According to r2SCAN, a Ga atom (bonded to 4 O; 3.95 Å from the defect) at an O vacancy holding one H (charge +1; as H on metal; the missing O was bonded to 2 In, 1 Ga and 1 Zn; nearest metals Ga at 2.0 Å, In at 2.3 Å, Zn at 2.3 Å, In at 2.4 Å and Zn at 3.3 Å) in glassy InGaZnO$_4$ (remark: not checked against measurements; a learned potential made the glass; without the cell's charged background, about 0.2 eV higher per unit of positive charge; with the core hole its sign may differ) has a Ga 1s binding energy shift without final-state effects, relative to the Ga average in the defect-free film of 0.17 eV and an initial-state contribution to the Ga 1s binding energy shift, referenced to the same atom with no defect present of 0.10 eV.